First-principles data

When the (110) surface of PtNiAl2 (space group Fm-3m) (8.4 Å film) is calculated with DFT-HSE06, the work function Φ is 4.87 eV.
We ran rMS-RPBEl on Sn at the Zn position in ZnIrMg6 (space group I4/mmm, no. 139) (1 in 9) and found that its density of states within about 0.4 eV of the Fermi energy is 0.319 states/eV per atom.
When Mo2VReTe8 (space group Pmm2) is calculated with r²SCAN+rVV10, the E_form is -0.21 eV atom⁻¹.
When Zn4Ag3Rh (space group P4/mmm, no. 123) is calculated with PET-MAD-S 1.6 (machine-learned potential) (remark: without LO-TO splitting), the highest phonon wavenumber at q = 0 (without LO–TO splitting) is 201 cm⁻¹.
When the (110) surface of Pt5Pd (space group P4/mmm) (3.9 Å film) is calculated with DFT-HSE06, the work function Φ is 5.75 eV.
When Ni3FeP2 (space group C2/c, no. 15) is calculated with DFT-PBEsol (remark: doubtful: it relaxed to a cell whose proportions differ from the given one's by over 8%), the E_form is -0.58 eV atom⁻¹.
When the (010) surface of Ca2GaSi (space group Amm2) (13.2 Å film) is calculated with DFT-r2SCAN, the E_surf is 1.04 J m-2.
We ran DFT-PBEsol on a (100) film of FePt2Ni8 (about 12 Å thick (on the ordered crystal's own axes), with Mn for the outermost Pt) and found that its magnetic moment is 1.08 Bohr magnetons per atom.
When K2CsHSe2O8 (space group Cm, no. 8) is calculated with HISS (remark: doubtful: it includes the strain energy of another functional's geometry), the enthalpy of mixing ΔH_mix from the C2/m end members Cs3HSe2O8 and K3HSe2O8 is 5.260 meV atom⁻¹.
We ran DFT-r2SCAN on Bi3In2Au6Sb (space group Pm, no. 6) and found that its density of states within about 0.4 eV of the Fermi energy is 0.349 states/eV per atom and its enthalpy of mixing ΔH_mix from the Cmcm end members Au3InBi2 and Au3InSb2 is -1.336 meV atom⁻¹.
We ran r²SCAN+rVV10 on the (001) surface of Ta6W5Al (space group Immm) (20.5 Å film) and found that its density of states within about 0.2 eV of the Fermi energy is 0.660 states/eV per atom.
We ran HSE12s on a neutral O vacancy (site 5 of 5) in a sheet of B2S2O9 (52-atom cell) and found that its calculated largest eigenvalue gap in the neighborhood of the Fermi level is 8.070 eV and its calculated electronic gap between occupied and empty levels is 8.070 eV.